Calculations on the reaction ZnEt2 → ZnEt* + Et* (dissociative adsorption) on bare monoclinic HfO$_2$(-111) (computational cell spanning 1.31 nm^2) with r²SCAN+rVV10 yield a post-reaction bond distance R(Zn-O) of the newly formed bond of 1.83 angstrom and a post-reaction bond distance R(C-Hf) of the newly formed bond of 2.27 angstrom.
Calculations on an O vacancy near the interface of orthorhombic HfO2(100) on amorphous SiO2 (1.8 Å into the orthorhombic HfO2 from interface 1, at a site bonded to 3 Hf) with HSE06 (remark: one site in one model; this method missed its lab check) yield a Fermi energy, from the orthorhombic HfO$_2$ VBM, at which charge states 0 and -2 are equally stable of 4.98 eV, a (0/-2) CTL below the CBM of orthorhombic HfO$_2$ of 1.05 eV, a (0/-2) charge transition level above the VBM of amorphous SiO$_2$ of 5.55 eV and a depth of the (0/-2) defect level below the conduction band edge of amorphous SiO$_2$ of 1.92 eV.
Calculations on the dissociation of adsorbed CH$_3$CH$_2$I into CH$_2$CH$_2$I* and H* on Ru(0001) bearing 1.3 2,4-dimethylpentadienyl per nm² (1.59 nm² cell, dmpd: 2,4-dimethylpentadienyl) with RPBE//rev-vdW-DF2 (remark: the saddle is mainly another motion than the bond's breaking; a reactant or product has no intact minimum; further bonds break past the saddle) yield a reaction barrier measured from the adsorbed reactant of 0.25 eV.
With r²SCAN+rVV10, we obtain for O$_3$ adsorbed on α-cristobalite SiO$_2$(101) with 4.9 Cl per nm² (0.61 intact molecules per nm²) (remark: not checked against measurements; at best metastable, as a reacted form is lower in r2SCAN+rVV10) an E$_{ad}$ (negative values indicate attraction to the surface) of -0.29 eV.
With HSE06 on r²SCAN geometries, we obtain for one impact of a neutral 15 eV Ar atom on H-Si(100)(2×1) with one Si-H bond on each dimer atom (polar angle 0°, aim offset 0.1 Å from the middle of the largest open gap between the top atoms, incoming line 1.91 Å from Si (1.2 Å below top) and 0.15 Å from Si (2.5 Å below top), 0 K substrate, at the moment the projectile feels the largest force) (remark: not checked against measurements; one trajectory, not a mean) a potential energy with respect to the substrate at rest and the projectile at infinite separation of 9.44 eV.
Calculations on gaseous AlHBr2 (name: dibromohydridoaluminium) with binary-encounter-Bethe (BEB) theory on G0W0 levels//ωB97X-D3(BJ) (remark: not checked against measurements) yield a k$_{iz}$ (Maxwellian, T$_e$ = 2 eV) of 3.1e-16 m³/s, a k$_{iz}$ (Maxwellian, T$_e$ = 3 eV) of 2.9e-15 m³/s, a k$_{iz}$ (Maxwellian, T$_e$ = 5 eV) of 1.9e-14 m³/s and a k$_{iz}$ (Maxwellian, T$_e$ = 10 eV) of 9.4e-14 m³/s.
With HSE06 on r²SCAN geometries, we obtain for an O atom (bonded to 4 In; 3.84 Å from the defect) at an O vacancy (charge 0; the missing O was bonded to 3 In and 1 Zn; nearest metals In at 1.8 Å, In at 2.1 Å, Zn at 2.4 Å, In at 2.4 Å and Ga at 2.9 Å) in amorphous In-Ga-Zn-O (In:Ga:Zn = 3:1:1) (remark: such values missed their lab check; a learned potential made the glass; the sign means little, as η is near 1) an electric quadrupole coupling constant C_Q of the O-17 nucleus of 1.85 MHz.
With r²SCAN+rVV10 on r²SCAN geometries, we obtain for the recoil ejection of Al from the surface of bare α-Al2O3(0001) (kick 50° from the outward normal at a random open azimuth to the Al atom, which has 3 Al-O bonds to the surface and is outermost, 1.37 nm² cell at 0 K) (remark: not checked against measurements) an unrelaxed binding energy of Al (cost of removal as a neutral atom, all atoms fixed) of 14.54 eV.